Calculated properties

Task: estimate the DFT (PBEsol) result for Rh substituting for Mo in ZnMoO4 in P2/c (1 in 4).
Answer: total spin moment m_s of the cell 3 μB and maximum site-projected spin moment 1.206 μB

Task: estimate the DFT (PBEsol) result for the point defect In_{Fe} (site 1 of 2) in Rb₄K₂Fe₂O₅ in Cm, #8 (substitution level 1/4).
Answer: total spin moment m_s of the cell 5 μB and maximum site-projected spin moment 3.278 μB

Task: estimate the DFT (r2SCAN) result for Ga substituting for Si in Ca2GeSiN4 in I-4 (1 in 4).
Answer: total spin moment m_s of the cell 1 μB and maximum site-projected spin moment 0.124 μB

Task: estimate the EV93 result for the neutral point defect Va_{Al} (site 1 of 2) in barium aluminum sulfide (BaAl₂S₄) in P4/nbm, #125 (simulation box of 28 atoms).
Answer: total spin moment m_s of the cell 1 μB and maximum site-projected spin moment 0.284 μB

Q: What does TASK give for the point defect Sb_{Cu} in 2H-copper(I) aluminate in P6₃/mmc, #194 (substitution level 1/8) (remark: doubtful: the moment doesn't fit the electron count, so bands are partly filled on this k-mesh)?
A: The total spin moment m_s of the cell is 0.875 μB and the maximum site-projected spin moment is 0.158 μB.

Q: What does DFT (r2SCAN) give for the point defect H_{O} (next to 3 Nb) in ζ-niobia (substitution level 1/20)?
A: The total spin moment m_s of the cell is 1 μB and the maximum site-projected spin moment is 0.296 μB.

Q: What does DFT (PBEsol) give for Ir substituting for Al in V3Al in Pm-3n (1 in 8) (remark: doubtful)?
A: The total spin moment m_s of the cell is 0.002 μB.

Q: What does DFT (PBEsol) give for the point defect P_{O} (site 2 of 4) in UI₂O₈ in P2₁/c, #14 (substitution level 1/32)?
A: The total spin moment m_s of the cell is 1 μB and the maximum site-projected spin moment is 0.408 μB.

Task: estimate the hybrid DFT (HSE06) result for the point defect Be_{O} (site 1 of 2) in BaNi₄O₈ in R-3m, #166 (substitution level 1/16).
Answer: total spin moment m_s of the cell 6.676 μB and maximum site-projected spin moment 1.715 μB

Task: estimate the r²SCAN+rVV10 result for the point defect Ru_{Co} in CoPd₂Al₃ in P4/mmm, #123 (substitution level 1/4) (remark: doubtful).
Answer: total spin moment m_s of the cell 1.175 μB

Q: What does SOGGA give for a neutral Li interstitial in Pb3Zr2TiO9 in P3m1 (30-atom cell) (remark: doubtful)?
A: The total spin moment m_s of the cell is 0.099 μB and the maximum site-projected spin moment is 0.054 μB.

Q: What does PBEsol+SOC give for N substituting for O (next to 2 Sb and 1 Sc) in ScSbO4 in C2/c (1 in 16)?
A: The total spin moment m_s of the cell is 1 μB, the maximum site-projected spin moment is 0.518 μB and the largest orbital moment magnitude on any atom is 0.000 μB.